{"compound": "Pa2GeO6", "space_group": "C2/c", "method": "DFT (r2SCAN)", "formation enthalpy [eV/atom]": -3.18}
{"compound": "Fe2CoSn3", "space_group": "Cmmm", "method": "DFT (r2SCAN)", "formation enthalpy [eV/atom]": 0.09}
{"compound": "CsLi2Al3O6", "space_group": "P21/m", "system": "without spin polarization", "method": "DFT (r2SCAN)", "formation enthalpy [eV/atom]": -2.76}
{"compound": "In3SbTe2 (IST)", "space_group": "P-3m1", "method": "r2SCAN+rVV10", "formation enthalpy [eV/atom]": -0.31}
{"compound": "Rb3BiO3", "space_group": "P213", "method": "hybrid DFT (HSE06)", "formation enthalpy [eV/atom]": -1.29}
{"compound": "Be7C2N2", "space_group": "Fd-3m", "method": "DFT (r2SCAN)", "formation enthalpy [eV/atom]": -0.61}
{"compound": "WMoSe2S2", "space_group": "Pmma", "method": "r2SCAN+rVV10", "formation enthalpy [eV/atom]": -0.82}
{"compound": "BaCuSi2O6", "space_group": "I4/mmm", "method": "DFT (r2SCAN)", "formation enthalpy [eV/atom]": -2.69}